First-principles data

Task: estimate the DFT (PBEsol) result for TaMnIrNi in Pmmm.
Answer: net magnetization 0.4 μB per atom

Task: estimate the r2SCAN+D3(BJ) result for C7H10O5 in P21 (at 6 GPa) (remark: doubtful).
Answer: direction-averaged hole mass m_h (harmonic mean) 5.892 m_0

Task: estimate the PET-OMat-S (machine-learned potential) result for LaZn4Ga2 in Cmmm (at 5 GPa).
Answer: bulk modulus B_0 93 GPa

Q: What does DFT (r2SCAN) give for Ti4NiGaN2 in P-6m2 (-1.5% uniaxial strain along [1-100])?
A: The length of lattice vector a is 2.943 Å, the cell parameter along the c axis is 12.99 Å, the volumetric mass density is 5.870 g/cm3, the average nearest-neighbor distance is 2.213 Å, the minimum first-shell coordination distance d_min of Ga is 2.763 Å and the longest center-to-vertex distance in the Ga coordination polyhedron is 2.989 Å.

Task: estimate the hybrid DFT (HSE06) result for ordered Cs0.5Rb0.5KPtTe2 in C2 (-1% biaxial strain in the (010) plane).
Answer: length of lattice vector a 9.032 Å, unit-cell edge length b 10.81 Å, cell parameter along the c axis 7.953 Å, volumetric mass density 5.706 g/cm3, average nearest-neighbor distance 3.038 Å and minimum first-shell coordination distance d_min of Pt 2.636 Å

Q: What does DFT (r2SCAN) give for Ca2HfO4 in I4/mmm?
A: The volume is 14 A^3/atom.

Q: What does DFT (r2SCAN) give for WPO4F in C2/c?
A: The electronic density of states near the Fermi level (within about 0.4 eV) is 0.676 states/eV per atom.

Task: estimate the DFT (PBEsol) result for niobium iron antimonide (NbFeSb) in P63mc.
Answer: theoretical minimum vertical band gap 0.325 eV